Task: estimate the r2SCAN result for the (100) surface of HfTiNiSi2 in I-4m2 (3.8 Å film).
Answer: γ<sub>surf</sub> 1.6 J m⁻²

Task: estimate the PBEsol result for hexagonal NiMn<sub>5</sub>(10-10) in No. 189 (7.4 Å slab) (remark: doubtful).
Answer: γ<sub>surf</sub> 3.3 J m⁻²

Task: estimate the r2SCAN result for hexagonal ordered ScSe<sub>0.5</sub>S<sub>0.5</sub>(11-20) in No. 194 (7.3 Å slab).
Answer: γ<sub>surf</sub> 1.1 J m⁻²

Task: estimate the sX-LDA result for rhombohedral CsHSe(11-20) in No. 160 (16.8 Å slab) (remark: doubtful: it includes the strain energy of another functional's geometry).
Answer: γ<sub>surf</sub> 0.2 J m⁻²

Task: estimate the PBEsol result for the (101) surface of Co2Pt3Cu in P4/mmm (7.8 Å film).
Answer: γ<sub>surf</sub> 2.4 J m⁻²

Task: estimate the PBEsol result for rhombohedral ZnNi<sub>2</sub>Co(11-20) in No. 166 (3.8 Å slab).
Answer: γ<sub>surf</sub> 2.3 J m⁻²

Q: What does HSE06 give for tetragonal Al<sub>4</sub>Cu<sub>2</sub>Ag(100) in No. 107 (4.1 Å slab) (remark: doubtful: it includes the strain energy of another functional's geometry)?
A: The γ<sub>surf</sub> is 1.1 J m⁻².

Q: What does rMS-RPBEl give for the (010) surface of Nb2AsP in Imm2 (15.3 Å film) (remark: doubtful: it includes the strain energy of another functional's geometry)?
A: The γ<sub>surf</sub> is 2.4 J m⁻².

Q: What does PBEsol give for the (100) surface of PuOCl in P4/nmm (7.9 Å film)?
A: The γ<sub>surf</sub> is 0.7 J m⁻².

Task: estimate the HSEsol+SOC result for tetragonal In<sub>2</sub>Ir<sub>2</sub>La(100) in No. 139 (8.6 Å slab) (remark: doubtful: it includes the strain energy of another functional's geometry).
Answer: γ<sub>surf</sub> 1.3 J m⁻²

Q: What does LDA+U give for the (110) surface of chalcopyrite CuGaSe2 in I-42d (5.9 Å film) (remark: doubtful: it includes the strain energy of another functional's geometry)?
A: The γ<sub>surf</sub> is 0.6 J m⁻².

Q: What does optB88-vdW give for rhombohedral Al<sub>4</sub>NP<sub>3</sub>(11-20) in No. 160 (7.4 Å slab) (remark: doubtful: it includes the strain energy of another functional's geometry)?
A: The γ<sub>surf</sub> is 0.8 J m⁻².